First-principles data

When the (11-20) surface of MgZnO2 [P3m1] (8.2 Å film) is calculated with HSE06@PBE, the computed band gap is 3.91 eV. As measured, Mg0.5Zn0.5O (alloy) has a band gap of 4.5 eV (film, metastable solid solution). We ran GGA-PBEsol on the (11-20) surface of Ta2Nb2C3 [R3m] (4.7 Å film) and found that its surface energy is 3.49 J/m².